According to HSE06, Si on Al's site next to interstitial N in wurtzite AlN in P63mc (charge +1, spin 1/2, about Cs symmetry, nucleus: N with 1 N at 1.35 Å and 3 Al at 1.88 to 1.96 Å, 1.35 Å from the atom with the most spin) has a principal ¹⁴N hyperfine value (smallest in size) of -9.27 MHz, a principal ¹⁴N hyperfine value (middle in size) of -10.2 MHz, a principal ¹⁴N hyperfine value (largest in size) of 45.2 MHz and a core-polarization part of the isotropic ¹⁴N hyperfine coupling of -17.5 MHz.